Computed values

Au1 In2 Mg2 [I4/mmm] by DFT-r2SCAN => shortest Mg–Au bond length 2.81 Å, shortest In–In distance 3.18 Å
Ag2 Mg3 Y2 [C2/m] by DFT-r2SCAN => shortest Mg–Ag bond length 2.76 Å, shortest Y–Ag bond length 3.01 Å
PtZn5 [Cmmm] by DFT-r2SCAN => shortest Zn–Zn distance 2.68 Å, shortest Pt–Zn bond length 2.69 Å
NaCl-type TbTe by r2SCAN+rVV10 => shortest Tb–Te bond length 3.07 Å
C3H9HgI3S [P21/c] by r2SCAN+rVV10 => shortest C–H bond length 1.09 Å, shortest C–S bond length 1.79 Å, shortest Hg–I bond length 2.73 Å
Rb3UPu2Te6 [C2/m] by r2SCAN+rVV10 => shortest Pu–Te bond length 3.17 Å, shortest U–Te bond length 3.17 Å, shortest Rb–Te bond length 3.63 Å
As4 Ba3 Pt2 [C2/m] by r2SCAN+rVV10 => shortest Pt–As bond length 2.44 Å, shortest Ba–As bond length 3.30 Å, shortest Ba–Pt bond length 3.34 Å
As1 Cs1 Tl1 [C2/m] by r2SCAN+rVV10 => shortest As–As distance 2.46 Å, shortest Tl–As bond length 2.94 Å, shortest Cs–As bond length 3.51 Å
ordered Hf₀.₅Zr₀.₅NiCuIn [P-4m2] by DFT-r2SCAN => shortest Cu–In bond length 2.71 Å, shortest Hf–Cu bond length 2.71 Å, shortest Hf–Ni bond length 2.71 Å, shortest Ni–In bond length 2.71 Å, shortest Zr–Ni bond length 2.74 Å
C₈H₇NO₃S [P2₁/m] by r2SCAN+rVV10 => shortest C–H bond length 1.08 Å, shortest C–O bond length 1.21 Å, shortest C–C distance 1.38 Å, shortest C–N bond length 1.38 Å, shortest O–S bond length 1.44 Å
Zr3MnAl3Si2 [P-62m] by DFT-r2SCAN => shortest Mn–Al bond length 2.54 Å, shortest Al–Si bond length 2.58 Å, shortest Zr–Mn bond length 2.78 Å
Ag1 Ce1 Mg1 [P-62m] by DFT-r2SCAN => shortest Mg–Ag bond length 2.84 Å, shortest Ce–Ag bond length 3.19 Å